crystal & case & theory & result \\
\hline
the gas-phase oxidative addition Pt(CH3)2(cod) + CH3CH2I → Pt(C2H5)(CH3)2(cod)I & cod: 1,5-cyclooctadiene & ωB97X-D3(BJ) & C···I distance for the cleaved bond in the product 3.26 Å; residual C···I Mayer bond order in the product after cleavage of that bond 0.00; distance between the newly bonded Pt and C atoms in the product 2.06 Å; Mayer bond order of the new Pt-C bond in the product 0.92; distance between the newly bonded Pt and I atoms in the product 2.73 Å; Mayer bond order of the new Pt-I bond in the product 0.74 \\
gas-phase oxidative addition Ru(cod)(CO)2 + CH3CH2I → Ru(C2H5)(cod)I(CO)2 & cod: 1,5-cyclooctadiene & ωB97X-D3(BJ) & C···I distance for the cleaved bond in the product 3.31 Å; residual C···I Mayer bond order in the product after cleavage of that bond 0.00; distance between the newly bonded Ru and C atoms in the product 2.14 Å; Mayer bond order of the new Ru-C bond in the product 0.92; distance between the newly bonded Ru and I atoms in the product 2.74 Å; Mayer bond order of the new Ru-I bond in the product 0.80 \\